| formula | symmetry | system | theory | remark | E_vac − E_CBM [eV] |
|---|---|---|---|---|---|
| NaCr3O8 | C2/m | (1 1 2) surface plane, terminated by O over O, from the bulk band edges | r2SCAN+U | - | 5.59 |
| Al2SnS4 | Cccm | (0 1 1) surface plane, terminated by 2 S over Al, from the bulk band edges | hybrid DFT (HSE06) | - | 3.97 |
| Rb2O2 | Immm | (0 1 1) surface plane, terminated by Rb over O, from the bulk band edges | hybrid DFT (HSE06) | The ionisation energy lies outside the usual range, so it may be wrong | -0.89 |
| δ-GeS2 | - | (1 1 2) surface plane, terminated by 0.5 S (out of 5 S) over Ge, 4.5 S (out of 5 S) and 3 S, from the bulk band edges | hybrid DFT (HSE06) | - | 4.20 |
| wurtz-kesterite Li2ZnSnSe4 | - | (0 1 0) surface plane, terminated by LiZnSe2 over LiSnSe2, from the bulk band edges | hybrid DFT (HSE06) | - | 3.94 |
| K2SrNb6Cl18 | R-3 | (10-11) surface plane, terminated by Cl over 2 Cl, from the bulk band edges | DFT (r2SCAN) | - | 4.00 |
| stannite Cu2CoSiS4 | - | (0 0 1) surface plane, terminated by a half layer of Cu over 2 S, from the bulk band edges | hybrid DFT (HSE06) | - | 3.46 |
| La3YO6 | Ia-3 | (1 1 0) surface plane, terminated by LaO3 over 2 La, from the bulk band edges | DFT (r2SCAN) | - | 0.59 |
| AlTa2O6 | P42/mnm | (1 0 0) surface plane, terminated by O over 2 O, from the bulk band edges | hybrid DFT (HSE06) | - | 3.66 |
| Sr2ZnAsN | P21/m | (1 0 0) surface plane, terminated by SrN over Sr, from the bulk band edges | hybrid DFT (HSE06) | - | 1.00 |
| InAsS3 | Pnma | (1 0 1) surface plane, terminated by As over S and S, from the bulk band edges | hybrid DFT (HSE06) | - | 4.08 |
| La3FeAlS7 | P63 | (10-10) surface plane, terminated by a half layer of Fe over S, from the bulk band edges | hybrid DFT (HSE06) | - | 3.00 |
| Sr2ZnN2 | I4/mmm | (1 0 1) surface plane, terminated by Sr over N, from the bulk band edges | hybrid DFT (HSE06) | - | 0.50 |
| Ag2AsOF5 | Imm2 | (1 1 0) surface plane, terminated by F over Ag, from the bulk band edges | DFT (r2SCAN) | - | 4.98 |
| Bi10O12(SeO4)3 | C2 | (1 0 0) surface plane, terminated by BiO over O, from the bulk band edges | hybrid DFT (HSE06) | - | 2.99 |
| TlTmS2 | R-3m | (10-110) surface plane, terminated by S over TlTm, from the bulk band edges | r2SCAN+rVV10 | 4f levels left out | 3.25 |